[r²SCAN+rVV10] ordered Sb2Te0.5Se2.5 [P2_1/c]: formation energy = -0.25 eV per atom
[r2SCAN meta-GGA] orthorhombic strontium hafnate [Pnma]: formation energy = -3.68 eV per atom [experiment: formation enthalpy -426.26 kcal/mol (298 K)]
[r2SCAN meta-GGA] Al5Au18Be10Cu2Ir10 [I4/m]: formation energy = -0.43 eV per atom
[r²SCAN+U] Cu2ThO4 [I41/a]: formation energy = -2.23 eV per atom
[r²SCANh] MoO48SnSr23W7 [P-1]: formation energy = -2.90 eV per atom
[r²SCAN+U] Co5CuKLi8O20Si5 [Cc]: formation energy = -2.32 eV per atom
[r²SCAN+U] Cu3FNi4O27P8Rb [P1]: formation energy = -2.06 eV per atom
[r²SCAN+rVV10] PdMo13S26 [R3]: formation energy = -0.94 eV per atom
[r2SCAN meta-GGA] O5SbTa [Cc]: formation energy = -2.27 eV per atom
[r2SCAN meta-GGA] NaNb6O5(BO3)2 [P-3m1]: formation energy = -2.34 eV per atom
[DFT (PBEsol)] MoWZr [Imma]: formation energy = -0.13 eV per atom
[r²SCAN+rVV10] HfPd2Hg2 [P4/nmm]: formation energy = -0.49 eV per atom
[r²SCAN+rVV10] Cs4F10Mg3 [I4/mmm]: formation energy = -3.47 eV per atom
[HSE06 hybrid DFT] Bi2O6Sr [P-31m]: formation energy = -1.31 eV per atom
[r2SCAN meta-GGA] RhSn16Sr32 [I4mm]: formation energy = -0.69 eV per atom
[r2SCAN meta-GGA] CMgNTa [P4/mmm]: formation energy = -0.78 eV per atom
[r²SCAN+rVV10] N2RbTa [P4/nmm]: formation energy = -1.02 eV per atom
[r2SCAN meta-GGA] C3Ga5Mo6Zn [Cmc2_1]: formation energy = -0.11 eV per atom
[r2SCAN meta-GGA] GeO3Sc [P-31m]: formation energy = -2.68 eV per atom
[r²SCAN+rVV10] Ca4SbAs [I4mm]: formation energy = -1.10 eV per atom
[r2SCAN meta-GGA] FeNbSi2 [Pbam]: formation energy = -0.48 eV per atom
[r²SCAN+rVV10] Mo12O47SeTiZr5 [Cm]: formation energy = -2.47 eV per atom
[DFT (PBEsol)] Al3Si11C10N4 [P-4m2]: formation energy = -0.54 eV per atom
[r²SCAN+U] ordered Cs0.5Li0.5Ni6SbO9 [C2/m]: formation energy = -1.39 eV per atom
[r2SCAN meta-GGA] In17Ir4La19 [P4/m]: formation energy = -0.69 eV per atom
[r2SCAN meta-GGA] BaBi12Ir4 [Im-3]: formation energy = -0.19 eV per atom
[r²SCAN+U] Li3Mn4O8 [P4_32_12]: formation energy = -2.07 eV per atom
[r²SCAN+rVV10] F2ISb [Pmn2_1]: formation energy = -1.71 eV per atom
[r2SCAN meta-GGA] N9Ti12Zn8 [P-3]: formation energy = -1.28 eV per atom
[r2SCAN meta-GGA] Pt2Ta3 [I4/mmm]: formation energy = -0.54 eV per atom
[HSEsol] Al2C2Mg [P4_2/nmc]: formation energy = -0.07 eV per atom
[r2SCAN meta-GGA] La2Mn3O9 [P-3c1]: formation energy = -2.63 eV per atom